{"formula": "NpPb2TlCl8", "sg": "P2/m", "xc": "r²SCAN+U", "electric field gradient Vzz at Tl [×10²¹ V/m²]": 5.14, "asymmetry parameter η of the Tl EFG tensor": 0.14, "electric field gradient Vzz at Pb [×10²¹ V/m²]": -9.70, "asymmetry parameter η of the Pb EFG tensor": 0.85}
{"formula": "Bi3HfSr", "sg": "Pbcm", "xc": "r²SCAN+rVV10", "density of states at the Fermi energy [per eV per atom]": 0.51}
{"formula": "Ag2GeSe2S", "sg": "Cmc21", "xc": "r²SCAN+rVV10", "electron density-of-states effective mass [m0]": 0.13, "effective density of states in the conduction band at room temperature [cm^-3]": 1.2e+18, "energy of the next conduction band above the lowest one [eV]": 0.99, "hole effective mass [m0]": 1.0, "m*_DOS,h [m0]": 1.4, "effective valence band density of states (300 K) [cm^-3]": 4.3e+19}
{"formula": "TlN2H6Br", "sg": "C2/c", "xc": "r²SCAN+rVV10 shifted to the HSE06 gap", "refractive index extrapolated to infinite wavelength": 1.83, "ion-clamped dielectric constant": 3.37, "n at 589 nm": 1.89, "optical anisotropy Δn in the long-wavelength limit": 0.063, "birefringence at 589 nm": 0.078, "νd": 20}
{"formula": "LaMo2O6", "sg": "P21", "xc": "r²SCAN+U", "mean La Bader volume [Å³]": 19.4, "mean Mo Bader volume [Å³]": 10.2, "mean O Bader volume [Å³]": 14.3}
{"formula": "AlMgSi", "sg": "Pnma", "xc": "r2SCAN", "Re εr at 633 nm wavelength": 0.25, "imaginary relative permittivity (2nk) at 633 nm": 19}
{"formula": "NH4PbI3", "sg": "Pnma", "xc": "r²SCAN+rVV10", "E(VB) − E(VB−1) [eV]": 0.00}
{"formula": "AlLaBaO4", "sg": "P2_12_12_1", "xc": "r2SCAN", "hole effective mass along b [m0]": 2.4, "hole effective mass along the a axis [m0]": 6.2, "c-axis hole effective mass [m0]": 7.2}